Computed values

Rh2O3(II)-type In2O3 (010) surface, film 8.4 angstroms in thickness; DFT (PBE); mean distance to the nearest neighbour 2.130 Å; distance between the film's outermost nuclei 7.853 Å; shortest distance between two atoms 2.043 Å
TiSiC2 (R3m), (11-20) surface, 4.8 Å film; DFT (PBE); mean distance to the nearest neighbour 1.885 Å; distance between the film's outermost nuclei 3.350 Å; shortest distance between two atoms 1.810 Å
CaF2-type CoSi2 (111) surface, film 15.4 angstroms in thickness; DFT (PBEsol); mean distance to the nearest neighbour 2.289 Å; distance between the film's outermost nuclei 13.63 Å; shortest distance between two atoms 2.270 Å
wurtzite ZnS (10-10) surface, film 9.8 angstroms in thickness; DFT (PBEsol); mean distance to the nearest neighbour 2.265 Å; distance between the film's outermost nuclei 7.998 Å; shortest distance between two atoms 2.199 Å
Ti2SeS (Imm2), (100) surface, 9.9 Å film; DFT (PBEsol); mean distance to the nearest neighbour 2.463 Å; distance between the film's outermost nuclei 8.966 Å; shortest distance between two atoms 2.398 Å
Al4SiO8 (001) surface (No. 12), film 22.1 angstroms in thickness; DFT (PBEsol); mean distance to the nearest neighbour 1.769 Å; distance between the film's outermost nuclei 21.46 Å; shortest distance between two atoms 1.723 Å
Ni6SiSe2 (100) surface (No. 107), film 5.3 angstroms in thickness; DFT (PBEsol); mean distance to the nearest neighbour 2.309 Å; distance between the film's outermost nuclei 4.199 Å; shortest distance between two atoms 2.256 Å
GeO2 (C2/m), (001) surface, 6.4 Å film; DFT (PBE); mean distance to the nearest neighbour 1.826 Å; distance between the film's outermost nuclei 5.005 Å; shortest distance between two atoms 1.748 Å
delta′-NbN (10-10) surface (No. 194), film 12.9 angstroms in thickness; DFT (PBE); mean distance to the nearest neighbour 2.179 Å; distance between the film's outermost nuclei 11.66 Å; shortest distance between two atoms 2.135 Å
Ga2Al3Sb5 (Cm), (11-20) surface, 4.3 Å film; r2SCAN meta-GGA; mean distance to the nearest neighbour 2.613 Å; distance between the film's outermost nuclei 2.760 Å; shortest distance between two atoms 2.604 Å
3R-TaS2 (No. 160), 2D sheet, 3-layer stack; PBE+D3(BJ); mean distance to the nearest neighbour 2.470 Å; height between the outermost atoms 15.09 Å; mean spacing of the layers 5.973 Å
In2Sr (10-10) surface (No. 194), film 8.7 angstroms in thickness; DFT (PBEsol); mean distance to the nearest neighbour 3.177 Å; distance between the film's outermost nuclei 7.571 Å; shortest distance between two atoms 3.018 Å